DFT results

HfS₂ (P-3m1) with 2.08% of the S sites occupied by As (6.2×10²⁰ cm⁻³), layered crystal in bulk form, neutral dopant superlattice, r2SCAN+rVV10 cell parameters of the undoped host, SOC excluded by TASK on r²SCAN+rVV10 geometries (remark: not checked against measurements; the valence band edge is ill-defined) -> theoretical mean energy of the second-lowest minority-spin As p level in the gap (above the valence band edge) 0.88 eV, theoretical bottom of the second-lowest minority-spin As p level in the gap (above the valence band edge) 0.83 eV, theoretical top of the second-lowest minority-spin As p level in the gap (above the valence band edge) 0.92 eV, filling of the second-lowest minority-spin As p level in the gap 0.0 %, share on As of the second-lowest minority-spin As p level in the gap 37 %